DFT results

Sc-doped polar orthorhombic HfO2 (Pca2₁) with Sc on 6.25% of cation sites and charge-compensating vacancies on 1.56% of O sites, (111) thin film, in-plane biaxial strain +3%, one Hf30Sc2O63 quasirandom supercell, homogeneous ferroelectric switching along the polar/spacer layer-exchange path | r²SCAN+rVV10 | average anion displacement relative to the cations 0.448 angstrom | average effective charge carried by an anion during switching -1.92 e
Lu-doped polar orthorhombic ZrO2 (Pca2₁) with Lu on 6.25% of cation sites and charge-compensating vacancies on 1.56% of O sites, (111) film with εxx = εyy = 0% in the film plane, one Zr30Lu2O63 SQS supercell, all polar units switched together via the tetragonal phase | r²SCAN+rVV10 | average anion displacement relative to the cations 0.536 angstrom | average effective charge carried by an anion during switching -1.97 e
polar o-HfO2 co-doped on the cation sublattice with Sc (6.25%) and Mo (3.12%), σ = 0, Hf29Sc2MoO64 SQS (one configuration), homogeneous P reversal through P4_2/nmc | r²SCAN+rVV10 | average anion displacement relative to the cations 0.569 angstrom | average effective charge carried by an anion during switching -1.95 e
Al/H co-substituted polar orthorhombic Hf0.5Zr0.5O2, Al at 3.12% of the cation sublattice and H at 1.56% of the anion sublattice, zero stress, one Zr16Hf15AlO63H SQS supercell, coherent switching, oxygen moving across the cation planes, Pbcm pathway | r²SCAN+rVV10 | average anion displacement relative to the cations 0.713 angstrom | average effective charge carried by an anion during switching -2.03 e
wurtzite GaN with Mg on 16.7% of the cation sites and Zr on 16.7% of the cation sites, (0001) film at 0% biaxial strain, one quasi-random Ga32Mg8Zr8N48 cell, uniform polarization reversal through the layered hexagonal structure | r²SCAN+rVV10 | average anion displacement relative to the cations 1.204 angstrom | average effective charge carried by an anion during switching -3.00 e
polar orthorhombic (Pca21) Hf0.5Zr0.5O2 with Al on 6.25% of the cation sites and Ta on 6.25% of the cation sites, (001) film at -2% biaxial strain, one quasi-random Hf14Zr14Al2Ta2O64 cell, uniform polarization reversal with the polar and spacer layers swapping roles | r²SCAN+rVV10 | average anion displacement relative to the cations 0.558 angstrom | average effective charge carried by an anion during switching -2.05 e
w-Al0.75Sc0.25N:(Hf,C) with Hf substituting 4.17% of cations and C substituting 4.17% of anions, stress-free, one Al34Sc12Hf2C2N46 SQS, homogeneous ferroelectric reversal along the path through the layered-hexagonal nonpolar reference | r²SCAN+rVV10 | average anion displacement relative to the cations 1.034 angstrom | average effective charge carried by an anion during switching -3.04 e